Simulation summary

Crystal; Space group; Case; Method; Remark; Mean change in bond length on relaxing from the ideal cut [%]; Largest distance between nuclei across the wire [Å]
platinum dialuminide (PtAl2); No. 225; suspended 1.14 nm diameter [110]-oriented nanowire, 25-atom Al16Pt9 repeat unit; r2SCAN meta-GGA; -; -2.1; 11.7
tungsten carbide (WC); No. 187; suspended 1.86 nm diameter [2-1-10]-oriented nanowire, 76-atom W38C38 repeat unit; r2SCAN meta-GGA; magnetic here, unlike the bulk, perhaps spuriously; -1.3; 17.5
gold (Au); No. 225; suspended 2.3 nm diameter [110]-oriented nanowire, 69 atoms/cell; r2SCAN meta-GGA; -; -0.5; 22.6